Simulation summary

underdense amorphous InGaZnO₄ of density 5.24 g/cm³, O atom (bonded to 2 In and 2 Zn; 3.72 Å from the defect) at interstitial H (charge -1; as a hydroxyl; nearest metals Ga at 2.5 Å, Zn at 2.5 Å, In at 2.7 Å, Zn at 3.0 Å and In at 3.1 Å)
functional: HSE06 on r2SCAN geometries
remark: such values missed their lab check; a learned potential made the glass; it may ionize in a larger cell; metals trap two of the electrons, and in HSE06 such forms are almost never as stable as charge +1; includes a lasting rearrangement of the glass
C_Q (e²qQ/h) of ¹⁷O: -1.83 MHz